{"compound": "rutile CrO₂", "space_group": "P4₂/mnm", "system": "element: Li", "method": "r2SCAN+U", "mean binding energy of lithium in the interstices [eV atom⁻¹]": 3.00, "average Li insertion potential vs. Li metal [V]": 3.00, "volume expansion upon Li insertion [%]": 16.7, "lithium uptake in atoms per formula unit": 1, "energy above the convex hull of competing phases when fully loaded with lithium [meV per atom]": 101}